First-principles data

Within DFT (r2SCAN), TiWO5 (Pmn2_1) is found to have a unit-cell edge length a of 3.792 Å, a cell length b of 3.873 Å, a cell length c of 12.58 Å, a density ρ of 5.604 g/cm³, a mean nearest-neighbor separation of 1.810 Å and a distance from oxygen to the closest atom in its first coordination shell of 1.704 Å.